When a Zn atom (bonded to 4 O at 1.87 to 2.14 Å) in a-InGaZnO₄ at a low density of 5.53 g/cm³ (pristine, quenched model 6) is calculated with HSE06 on r2SCAN geometries (remark: such values missed their lab check; a learned potential made the glass), the ⁶⁷Zn quadrupole coupling C_Q (eQV_zz/h) is 45.4 MHz.